| compound | symmetry | system | theory | remark | change in relaxed work of separation per Ag atom (bulk-to-surface segregation energy, negative if embrittling) [eV] | relative shift of the relaxed separation work from the pure-crystal value [%] |
|---|---|---|---|---|---|---|
| Mo (molybdenum) | Im-3m, no. 229 | (100) cleavage with Ag replacing Mo atoms at the fracture plane, Ag coverage 2.52 atoms nm⁻² or 1 per 4 primitive 1×1 cells, no net cell charge, cleavage through a 1.58 Å interlayer gap | r²SCAN+rVV10 on r²SCAN geometries | the same calculation in r2SCAN missed its lab check; r2SCAN probably overstates the clean faces' magnetism | -2.82 | -15.2 |